Calculated properties

Formula & Symmetry & System & Functional & Remark & ⁶⁷Zn Fermi contact parameter a [MHz] & ⁶⁷Zn anisotropic hyperfine constant b (A∥ = a + 2b) [MHz] \\
\hline
InGaZnO4 & P2/m & Hg on Ga's site, Ga and Zn ordered in rows, charge 0, spin 1/2, about Cs symmetry, nucleus: Zn with 5 O at 1.98 to 2.18 Å, 2.07 Å from the atom with the most spin, mean of 2 alike & PBEsol on HSE06 geometries & the isotropic part lacks core polarization & -6.79 & 1.02 \\
wurtzite ZnO & P63mc & As on O's site, charge 0, spin 1/2, about Cs symmetry, nucleus: Zn with 3 O at 1.95 to 1.97 Å and 1 As at 2.33 Å, 2.33 Å from the atom with the most spin & DD-PBE0 on HSE06 geometries & the isotropic part lacks core polarization & 9.00 & 4.31 \\